Simulation summary

Crystal; Space group; System; Method; Remark; Highest zone-center phonon [cm⁻¹]
C2RhY; Amm2, orthorhombic; uniaxially strained by -2% along [010]; HSE06; without LO-TO splitting; 1505